Calculated properties

Q: What does HSE06-D3(BJ)//r²SCAN+rVV10 give for the reaction N-H* + MoCl5 → N-MoCl4* + HCl on aminated (001) facet of monoclinic HfO2 with bridge sites occupied by NH2 at 3.8 groups/nm² and OH at 3.8 groups/nm² (1.06 nm² of surface per supercell) (remark: r2SCAN+rVV10 missed its lab check on barriers; other bonds change too; the slab has a lower form)?
A: The E_TS relative to the separated reactants is -1.38 eV.

Q: What does r²SCAN+rVV10 give for the reaction MoO2Br2 → MoO2Br* + Br* at a full inhibitor layer of aniline (bound by aniline → C6H6N* + ½ H2; 2.7 per nm²), less one molecule per cell, on bare tungsten(110) (1.48 nm² of surface per supercell) (remark: not checked against measurements)?
A: The E_TS relative to the separated reactants is -5.58 eV, the energy barrier with respect to the adsorbed state is 0.29 eV, the shift of the transition-state energy by the inhibitor, inhibited less uninhibited surface, each at its best site is -0.02 eV and the energy change of reaction from isolated reactants to adsorbed products is -5.72 eV.

Q: What does rev-vdW-DF2//r²SCAN+rVV10 give for the reaction HfCp2Me2 → C12H15Hf* + H* (by C-H scission; HfCp2Me2 = bis(cyclopentadienyl)dimethylhafnium) at a full inhibitor layer of bis(dimethylamino)dimethylsilane (bound by SiMe2(NMe2)2 → SiC6H17N2* + ½ H2; 1.9 per nm²), less one molecule per cell, on bare ruthenium(0001) (1.57 nm² of surface per supercell) (remark: not checked against measurements)?
A: The E_TS relative to the separated reactants is -0.70 eV, the energy barrier with respect to the adsorbed state is 0.54 eV, the shift of the transition-state energy by the inhibitor, inhibited less uninhibited surface, each at its best site is 0.34 eV and the energy change of reaction from isolated reactants to adsorbed products is -1.47 eV.

Task: estimate the optB88-vdW//r²SCAN+rVV10 result for the reaction Mo(PhEt)2 → Mo(PhEt)* + PhEt (Mo(PhEt)2 = bis(ethylbenzene)molybdenum) on amorphous SiO2 surface with 4.1 F atoms per nm² (1.45 nm² of surface per supercell) (remark: r2SCAN+rVV10 missed its lab check on barriers; a lower path may exist; a structure isn't fully relaxed; one patch of a glass that a learned potential made; the products lie above the transition state; the slab has a lower form).
Answer: E_TS relative to the separated reactants 1.07 eV